Calculated properties

initially bare bixbyite Y2O3(111) surface at an adsorbed HCl coverage of 0.5 nm⁻², A = 1.94 nm² per surface cell; RPBE//r2SCAN+rVV10; shift of the vacuum level from the unmodified surface, relative to the potential deep in the slab 0.06 eV
cubic zinc-blende Ga0.75Sc0.25N with 12.5% of the cations substituted by B, zero external stress, random alloy modelled by one Ga30Sc12B6N48 SQS; r2SCAN (remark: not checked against measurements); a-axis length 4.509 Å
0.463 at.% C-substituted Ge (Fd-3m, impurity density 2.0×10²⁰ cm⁻³), non-SOC calculation, ordered array of neutral impurities, host at its undoped r2SCAN lattice constants, conduction band edge defined at L; r2SCAN (remark: not checked against measurements); electron–dopant scattering potential (rms matrix element × cell volume) for states 1.11 Å⁻¹ apart and 0.03 eV from the band edge 130 eV Å³
wurtzite ZnO in P63mc, interstitial As, in the growth that favours it most, with chemical potentials relative to the elements of 0 eV for As; r2SCAN with HSE06 band edges (remark: a lower state may be missing; an unsure finite-size correction; not checked against measurements); E_form at the VBM (q = +3) -0.98 eV; defect formation energy E^f for a mid-gap Fermi level 2.83 eV
[Sn(H2O)5]²⁺(aq) + F⁻(aq) ⇌ [SnF(H2O)3]⁺(aq) + 2 H2O; ωB97M-V/SMD//B3LYP-D4 with no outer waters (remark: this method missed its lab check; the method's mean absolute error on like measurements is 8.1 log units); log10 of the association constant at 25 °C 22.5; standard Gibbs free energy change for the reaction at 25 °C -128.3 kJ/mol
a-AlOF, reaction Al* + 3 F* + H2(g) → Al vacancy + AlHF2(g) + HF(g) at a top Al atom (originally bonded to 4 F and 2 O), restructured surface, 1.39 nm² supercell; HSE06-D3(BJ)//r2SCAN+rVV10 (remark: r2SCAN+rVV10 missed its lab check on which materials etch; one site of one small amorphous model); overall reaction energy, normalized per atom removed 6.72 eV
BH on Co(0001), lateral cell area: 0.85 nm²; rev-vdW-DF2; work function Φ at 11.8 nm⁻² 5.55 eV; adsorbate Bader charge, averaged over the adlayer, at 11.8 adsorbates/nm² 0.00 e; work function Φ at 14.1 nm⁻² 5.70 eV; adsorbate Bader charge, averaged over the adlayer, at 14.1 adsorbates/nm² 0.00 e; work function Φ at 18.8 nm⁻² 5.50 eV; adsorbate Bader charge, averaged over the adlayer, at 18.8 adsorbates/nm² 0.11 e
amorphous In-Zn-O with In:Zn = 1:1, O atom (of a hydroxyl; neighbours Zn at 1.99 Å (which has 4 O), In at 2.19 Å (4 O), In at 2.35 Å (6 O); H at 1.010 Å; 1.01 Å from the defect) at an O vacancy holding two H (charge +2; as one H on metal and a hydroxyl; the missing O was bonded to 2 In and 1 Zn; nearest metals Zn at 1.9 Å, In at 2.0 Å, In at 2.3 Å, In at 3.2 Å and In at 3.4 Å); HSE06 ΔSCF on r2SCAN geometries (remark: a learned potential made the glass; without the cell's charged background, about 0.2 eV higher per unit of positive charge); XPS chemical shift ΔE_b of the O 1s level relative to its mean in the defect-free film 1.45 eV